Calculated properties

When the band of the Ge-Si stretch of Si bonded to three Cl and Ge (mixed with the skeletal bend at Si bonded to three Cl and Ge; symmetric Si-Cl stretch of Cl bonded to Si; one mode per cell) at the reacting site after the step SiCl2(g) + Cl* → SiCl3* (at a surface Ge atom next to Si) on Cl-covered Si(001)-2×1 (2.4 nm² cell) is calculated with rev-vdW-DF2 (remark: not checked against measurements; the product may have lower forms), the infrared intensity I_⊥ (per cell, field perpendicular to the surface plane) is 0.3 km/mol. When the band of the umbrella of CH3 bonded to C (one mode per cell) at the reacting site after the step O-H* + Si(nPr)(OMe)3 → O-Si(nPr)(OMe)2* + MeOH on amorphous SiO₂ slab bearing 4.1 OH per square nanometer of surface (cell covering 1.5 square nanometres) is calculated with r²SCAN+rVV10 (remark: not checked against measurements; one small patch, and a learned potential made the glass; the product may have lower forms), the infrared intensity I_⊥ (per cell, field perpendicular to the surface plane) is 1.0 km/mol.